DFT results

* BaIr8P4 in I4/m: r2SCAN+SOC N(E) within ~0.4 eV of E$_F$ 0.388 states/eV per atom
* SrAu$_3$Ge in C2/m: vdW-DF3-opt2 N(E) within ~0.4 eV of E$_F$ 0.376 states/eV per atom
* Ag$_5$Al in Pmmn, neutral silver vacancy (site 1 of 3), supercell size: 24 atoms: r2SCAN meta-GGA N(E) within ~0.4 eV of E$_F$ 0.291 states/eV per atom
* Pd$_7$In in Fm$\bar{3}$m, substitutional silver on the indium site, substitution level 1/4: r2SCAN meta-GGA N(E) within ~0.4 eV of E$_F$ 1.183 states/eV per atom